DFT results

According to GLLB-SC, hexagonal BN [#187] (remark: doubtful: the k-points may have missed a band edge, or a crossing of bands) has a mean electron mass of 0.85 electron masses.
At the PBEsol level, trigonal InAl5N5Sb [#156] (biaxially strained by +2% in the (0001) plane) shows a lattice constant a of 3.231 Å, a lattice constant c of 18.31 Å, a density of 4.430 g/cm³, a mean distance to the nearest neighbour of 1.990 Å, a shortest distance from Sb to its first shell of neighbours of 2.894 Å and a longest distance from Sb to its first shell of neighbours of 3.338 Å.
At the LDA level, orthorhombic Ge2SSe [#31] ((010) biaxial strain, ε_∥ = +2.4%, ε_⊥ = 0) shows an energy relative to the unstrained cell of 7.757 meV/atom and a mean in-plane stress, positive in tension of 2.660 GPa.
According to MACE-MPA-0+D3(BJ) (machine-learned potential), monoclinic Al2Ga6Te3Se3S2 [#6] (pressurized to 1.5 GPa) has a volume of 24.6 Å³ per atom.